Computed values

Within a mean-field microkinetic model on rev-vdW-DF2 (worse than guessing on published processes), thermal ALD of Ru on Ru(0001) from Ru(CH2CHCHCH2)(PhEt), then HI, then H2 (doses: 10 Pa for 2 s then 100 Pa for 10 s then 100 Pa for 10 s, with 5 s purges, PhEt: ethylbenzene) (remark: this model missed its lab check; the precursor already loosens a ligand as it lands; the model has no sink for the precursor's carbon, so any that stays limits growth; by-products leave only because the model's crowding weakens their binding; self-limited growth, with solid C favoured) is found to have a net Ru growth per cycle (400 °C) of 0.40 atoms/nm².